Simulation summary

| compound | symmetry | theory | remark | heat of formation [eV per atom] |
|---|---|---|---|---|
| monoclinic Tl₄Pt₂S₂TeSe | Cm, monoclinic | HSE06 hybrid DFT | - | -0.42 |
| Hf2PtAu | Cmmm | DFT-LDA | doubtful: it includes the strain energy of another functional's geometry | -0.70 |
| tetragonal CdZnGe₂As₄ | I4̄, tetragonal | DFT-LDA | doubtful: it includes the strain energy of another functional's geometry | -0.08 |
| tetragonal Cd₂SiGeP₄ | I4̄, tetragonal | DFT (PBEsol) | - | -0.15 |